Computed values

When thermal ALD of RuSi on Ru/Si-terminated CsCl-type RuSi(110) from Ru(tmm)(CO)3, then SiH3Cl (doses: 10 Pa for 2 s then 100 Pa for 10 s, with 5 s purges, tmm: trimethylenemethane) is calculated with a mean-field microkinetic model on r2SCAN+rVV10//rev-vdW-DF2 (worse than guessing on published processes) (remark: this model missed its lab check; the model has no sink for the precursor's carbon, so any that stays limits growth; saturation is unsure, as dense layers rebuild the surface; no growth of RuSi; that may be false, as this functional puts deposition too far uphill), the net Ru growth per cycle (100 °C) is 0.00 atoms/nm² and the net Si growth per cycle (100 °C) is 0.00 atoms/nm².
We ran a mean-field microkinetic model on r2SCAN+rVV10//rev-vdW-DF2 (worse than guessing on published processes) on Ru(EtCp)2 + O2 thermal ALD of Ru on an Ru(10-15) substrate (doses: 10 Pa for 2 s then 100 Pa for 10 s, with 5 s purges) (remark: this model missed its lab check; every site acts as a step edge in the model; the precursor already loosens a ligand as it lands; the model has no sink for the precursor's carbon, so any that stays limits growth; saturation is unsure, as dense layers rebuild the surface; self-limited growth) and found that its net Ru growth per cycle (200 °C) is 1.3 atoms/nm², its net Ru growth per cycle (300 °C) is 1.5 atoms/nm² and its net Ru growth per cycle (400 °C) is 1.7 atoms/nm².